SrCa2NAs [P4/mmm] by r2SCAN -> formation energy from the elements -1.20 eV/atom
Mg2SrSi2O7 [Imm2] by AK13 -> average electron effective mass 0.53 m0